{"compound": "CrMn₂F₆", "space_group": "P2₁/c, no. 14", "method": "r2SCAN+U", "atomic volume [Å³ per atom]": 13}